DFT results

Task: estimate the DFT (r2SCAN) result for Au on the Cu site (Au_Cu) in orthorhombic CaCu2O3 (Pmmn, no. 59) (on 1 of 16 sublattice sites).
Answer: lattice constant a 4.164 Å, lattice constant b 9.973 Å, lattice constant c 3.576 Å, mean distance from the doped site to its 4 nearest neighbours 2.064 Å and change in volume per atom 1.403 %

Q: What does hybrid DFT (HSE06) give for the cubic CoGaGe(110) surface (F-43m, no. 216) (5.9 Å thick) (remark: doubtful: it includes the strain energy of another functional's geometry)?
A: The surface energy is 1.35 J/m².

Task: estimate the DFT (PBEsol) result for the PbFCl-type BaFI(100) surface (9.2 Å thick).
Answer: calculated smallest direct gap 3.742 eV

Q: What does rVV10 give for CuMnBr6 (C2/m)?
A: The lattice constant a is 6.342 Å, the lattice constant b is 10.97 Å and the lattice constant c is 6.165 Å.